| Crystal | System | Method | Shortest nonbonded distance from adsorbate Au to surface H [Å] | Largest change in Au-P bond length on adsorption [Å] |
|---|---|---|---|---|
| AuMe3(PMe3) adsorbed on hydroxylated α-Al2O3(0001), with 15.3 bridging OH per nm² | coverage 0.73 per nm², intact | r²SCAN+rVV10 | 2.54 | 0.014 |